Task: estimate the r2SCAN meta-GGA result for trigonal Ra3P6O6N8 in P-3, #147.
Answer: in-plane (ab) hole effective mass 0.91 m0

Task: estimate the r²SCAN+rVV10 result for monoclinic YAtBr2 in C2/m, #12.
Answer: effective mass of holes in a direction inclined at 2° to [101] 2.5 m0, effective mass of holes in a direction inclined at 4° to [10−1] 3.3 m0 and b-axis hole effective mass 6.0 m0

Q: What does r²SCAN+rVV10 give for triclinic C14H20O4 in P-1, #2?
A: The effective mass of holes in a direction inclined at 4° to [1−10] is 6.5 m0 and the effective mass of holes in a direction inclined at 4° to [110] is 20 m0.

Q: What does r²SCAN+rVV10 give for monoclinic C16H16CuN2S4 in P2_1/c, #14?
A: The b-axis hole effective mass is 12 m0 and the effective hole mass parallel to a is 38 m0.